{"formula": "FePtPdNi", "sg": "Pmmm", "xc": "r²SCAN", "net magnetic moment [μB per atom]": 1.24}
{"formula": "AgCuGa", "sg": "I4mm", "xc": "PET-OMAD-S (machine-learned potential)", "elastic constant C11 [GPa]": 105.4, "elastic constant C12 [GPa]": 112.1, "elastic constant C13 [GPa]": 98.04, "elastic constant C33 [GPa]": 133.3, "elastic constant C44 [GPa]": 47.56}
{"formula": "MoSeTe", "case": "2D slab, biaxial strain ε∥ = +1.5%", "xc": "LDA", "remark": "doubtful", "electron affinity [eV]": 4.52}
{"formula": "HfMn3Fe3Ge6", "sg": "P2", "xc": "PBEsol", "shortest distance from Ge to its first shell of neighbours [Å]": 2.447, "longest distance from Ge to its first shell of neighbours [Å]": 2.726}
{"formula": "In3GaO6", "sg": "R3", "xc": "PBE+D3(BJ)", "mean electron effective mass [electron masses]": 0.16}
{"formula": "InAlBi2", "sg": "F-43m", "xc": "MACE-MPA-0+D3(BJ) (machine-learned potential)", "shear modulus (Hill average) [GPa]": 9.14, "Young's modulus (Hill average) [GPa]": 25.53, "elastic constant C11 [GPa]": 48.01, "elastic constant C12 [GPa]": 37.86, "elastic constant C44 [GPa]": 13.54, "Poisson's ratio (Hill average)": 0.397}
{"formula": "Zn3S2Te", "sg": "P3m1", "xc": "SevenNet-0 (machine-learned potential)", "lowest optical phonon at the zone centre (negative if imaginary) [cm⁻¹]": 47.18}
{"formula": "6H-zinc monoselenide", "xc": "RPBE", "mean electron effective mass [electron masses]": 0.11, "experimental value": "ZnSe (zincblende, F-43m): electron mass = 0.14 m_e (300 K)"}
{"formula": "BiSb3S6", "case": "2D slab, biaxial strain ε∥ = -0.8%", "xc": "LDA", "energy relative to the unstrained cell [meV/atom]": 1.270, "mean in-plane stress, positive in tension [N/m]": -0.774}
{"formula": "ZrSn2PtSe8", "sg": "C2/m", "case": "lattice fixed to that of ZrSn2PtS8", "xc": "HSEsol", "calculated band gap [eV]": 0.28}
{"formula": "Sr2HfTiO6", "sg": "Amm2", "case": "started as Amm2", "xc": "PBEsol", "static dielectric constant": 74.7, "experimental value": "SrHf0.5Ti0.5O3 (alloy): static permittivity = 62.8 (epitaxial film, grown at 750 °C)"}
{"formula": "NaCoSi2O6", "sg": "C2/c", "xc": "r²SCAN", "net magnetic moment [μB per atom]": 0.00}